{"compound": "transformation of H2O plus SiH3(GeH3) into SiH3(OH) plus GeH4 under aqueous conditions", "system": "undissociated molecules at 1 mol/L in pure water, no explicit solvent", "method": "DLPNO-CCSD(T)/CBS//B3LYP-D4 plus ωB97M-V/SMD solvation", "remark": "checked against only a few measurements", "reaction Gibbs energy Δ_rG at 25 °C [kJ mol⁻¹]": -63.8}
{"compound": "transformation of H2O2 plus GeH3(OH) into H2O plus GeH3(OOH) under aqueous conditions", "system": "undissociated molecules at 1 mol/L in pure water, no explicit solvent", "method": "ωB97M-V/SMD//B3LYP-D4", "remark": "checked against only a few measurements", "reaction Gibbs energy Δ_rG at 25 °C [kJ mol⁻¹]": 7.0, "change in electronic energy on reaction [kJ mol⁻¹]": -3.5}